DFT results

RhAsP in P2_1/c, no. 14 | r²SCAN | shear modulus of elasticity 103 GPa | Young's modulus E 255 GPa | Poisson's coefficient ν 0.24 | theoretical density 7.12 g/cc | incompressibility K 160 GPa | elastic anisotropy (universal index) 0.60
CrBaSeO6 in C2, no. 5 | r²SCAN | average Bader volume per Ba atom 25.5 Å^3 | average Bader volume per Cr atom 6.9 Å^3 | average Bader volume per Se atom 6.5 Å^3 | average Bader volume per O atom 14.1 Å^3
Ti12Bi15CaO48 in P1, no. 1 | r²SCAN | n-type DOS effective mass 2.3 m_e | NC (300 K) 8.6e+19 cm^-3 | energy separation to the next conduction band of the same spin 2.39 eV | energy offset to the CBM of the other spin channel 2.39 eV | effective mass (holes) 3.7 m_e | m*_DOS,h 2.7 m_e
ZrHI3 in Ima2 | r2SCAN + spin-orbit coupling | valence-band spin-splitting energy 160 meV | valence-band spin-splitting constant 0.99 eV Å | conduction-band spin splitting 4 meV
Np2ZnCaO8 in Cmmm, no. 65 | r²SCAN | NN Np–O separation 1.93 Å | NN Zn–O separation 2.13 Å | NN Ca–O separation 2.25 Å
HfLaGe3 in P6_3/mmc, no. 194 | r²SCAN | average partial charge on lanthanum by Bader partitioning 1.58 e | average partial charge on hafnium by Bader partitioning 1.29 e | average partial charge on germanium by Bader partitioning -0.96 e
Sn2CuCoSc2 in P3m1, no. 156 | r²SCAN | orbital-resolved DOS at EF for Sc 3d (eV⁻¹ per Sc atom) 0.59 | orbital-resolved DOS at EF for Co 3d (eV⁻¹ per Co atom) 0.77 | orbital-resolved DOS at EF for Cu 3d (eV⁻¹ per Cu atom) 0.10 | orbital-resolved DOS at EF for Sn 5s (eV⁻¹ per Sn atom) 0.006 | orbital-resolved DOS at EF for Sn 5p (eV⁻¹ per Sn atom) 0.25
AlNi12Ti3 in P4/mmm, no. 123 | r²SCAN | average Bader volume per Ti atom 8.8 Å^3 | average Bader volume per Ni atom 12.4 Å^3 | average Bader volume per Al atom 5.2 Å^3
CoMnTi2 in P4/mmm, no. 123 | r²SCAN | orbital-resolved DOS at EF for Ti 3d (eV⁻¹ per Ti atom) 0.23 | orbital-resolved DOS at EF for Mn 3d (eV⁻¹ per Mn atom) 0.28 | orbital-resolved DOS at EF for Co 3d (eV⁻¹ per Co atom) 0.13
BiGaPt2 in P2_1/m, no. 11 | r²SCAN | V/N 19.5 Å3/atom
FeRb2F4 in I4/mmm, no. 139 | r2SCAN+U | ΔE_hull 0.0 meV per atom | theoretical density 4.13 g/cc
ordered Cr2Se1.5S1.5 in R3, no. 146 | HSE06 | calculated band-gap energy 1.25 eV